| formula | space group | case | functional | remark | result | experimental value |
|---|---|---|---|---|---|---|
| orthorhombic W3MoSe4Te4 | Pmm2 | - | PBE0@PBE | - | calculated smallest direct gap 1.907 eV | - |
| orthorhombic HfTiZr2O8 | C222 | - | DFT-PBE | doubtful | hole mass (harmonic mean over directions) 2.977 m_e | - |
| tetragonal HfV2H4 | I41/a | -0.5% biaxial strain parallel to (001) | DFT-PBE | - | volume 8.2 Å³/atom | - |
| tetragonal Zr4Ni3As8 | P-4m2 | - | DFT-PBE | - | energy of formation -0.77 eV/atom | - |
| monoclinic magnesium metasilicate | C2/m | +1.5% biaxial strain parallel to (001) | DFT-PBEsol | - | lattice constant a 12.71 Å; lattice constant b 2.946 Å; lattice constant c 5.576 Å; density 3.245 g/cm³; mean distance to the nearest neighbour 1.709 Å; shortest distance from Mg to its first shell of neighbours 1.985 Å | unstrained MgSiO3 (enstatite, Pbca): density 3.19 g/cm³ (initial density before shock) |
| orthorhombic PbPN3 | Amm2 | - | MACE-MPA-0 (machine-learned potential) | without LO-TO splitting | top optical phonon 954 cm-1 | - |
| SnPbSSe | - | sheet, +1.5% biaxial strain in its plane | DFT (LDA) | - | mean electron mass 0.13 m_e | - |
| monoclinic ordered Hf0.5Ti0.5O2 | Cm | +2% biaxial strain parallel to (010) | DFT-r2SCAN | - | energy relative to the unstrained cell 10.47 meV/atom; mean in-plane stress, positive in tension 6.358 GPa | - |
| rhombohedral ScAlIn2O6 | R3 | uniaxial strain ε = -1.5% along [0001] | DFT-PBEsol | - | energy relative to the unstrained cell 1.704 meV/atom; uniaxial stress, positive in tension -2.946 GPa | - |
| trigonal Ga4TeSe2S | P3m1 | P3m1 configuration, 25% heteroatomic pairs | PBE+D3(BJ) | - | energy of formation -0.51 eV/atom | - |
| monoclinic PtCoNi2Si4 | Pm | uniaxial strain ε = +0.8% along [010] | DFT-PBEsol | - | lattice constant a 5.183 Å; lattice constant b 3.385 Å; lattice constant c 5.702 Å; density 8.030 g/cm³; mean distance to the nearest neighbour 2.289 Å; shortest distance from Si to its first shell of neighbours 2.225 Å | - |
| trigonal Hf2ZrS5Se | P3m1 | -0.75% biaxial strain parallel to (0001) | r2SCAN+D3(BJ) | - | hole mass (harmonic mean over directions) 0.328 m_e; energy relative to the unstrained cell 1.509 meV/atom; mean in-plane stress, positive in tension -1.329 GPa | - |
| orthorhombic TaNbO5 | Pmm2 | +2.4% [100]/[010] shear strain | HSE06@PBE | - | calculated band gap 3.88 eV | - |
| rutile-type magnesium difluoride | - | uniaxial strain ε = +1.6% along [110] | PBEsol+D3 | - | calculated band gap 6.90 eV | unstrained MgF2 (P42/mnm): band gap 12.2 eV |
| trigonal TiMo2ReS8 | P3m1 | +1% biaxial strain parallel to (0001) | PBE+D3(BJ) | - | lattice constant a 3.227 Å; lattice constant c 23.57 Å; density 5.332 g/cm³; mean distance to the nearest neighbour 2.406 Å; shortest distance from Re to its first shell of neighbours 2.385 Å; longest distance from Re to its first shell of neighbours 2.396 Å | - |
| AuSn8Sb | C222 | -0.75% biaxial strain in the (001) plane | DFT-PBEsol | - | density of states within about 0.2 eV of the Fermi level 0.487 states/eV per atom; energy relative to the unstrained cell 0.645 meV/atom; mean in-plane stress, positive in tension -0.505 GPa | - |
| Rh2O3(II)-type indium sesquioxide | - | +0.5% biaxial strain parallel to (001) | DFT (LDA) | doubtful | hole mass (harmonic mean over directions) 2.268 m_e | - |
| tetragonal Th2In | I4/mcm | - | DFT-r2SCAN | - | density 10.40 g/cm³; mean distance to the nearest neighbour 3.225 Å; lattice constant a 7.840 Å; lattice constant c 6.014 Å; mean distance from the In site to its 2 nearest neighbours 3.007 Å | a = 7.787, c = 6.113 Å (CuAl2 type) |
| trigonal Ti3V3Al2C4 | P-3m1 | - | DFT-PBEsol | - | calculated band gap 0.00 eV | - |
| tetragonal W4CoP | P4/mcc | - | DFT-PBE | - | density 16.12 g/cm³; mean distance to the nearest neighbour 2.499 Å; lattice constant a 5.877 Å; lattice constant c 4.924 Å; mean distance from the W site to its 15 nearest neighbours 2.895 Å | - |
| rock-salt rubidium bromide | - | +3% (110) biaxial strain, out-of-plane dimension fixed | PBE0@PBE | - | calculated band gap 5.90 eV | unstrained RbBr (rocksalt, Fm-3m): band gap 7.4 eV |
| rhombohedral Zn2HfSnO6 | R3 | -0.8% biaxial strain parallel to (10-10) | DFT-PBE | - | energy relative to the unstrained cell 1.189 meV/atom; mean in-plane stress, positive in tension -2.013 GPa | - |
| SbInS2 | P-6m2 | - | DFT-PBE | - | lowest optical phonon at the zone centre (negative if imaginary) -50.74 cm⁻¹ | - |
| cubic CoV2 | Fm-3m | - | RPBE | - | density of states within about 0.2 eV of the Fermi level 1.806 states/eV per atom; mean Fermi velocity 2.256 10⁵ m/s | - |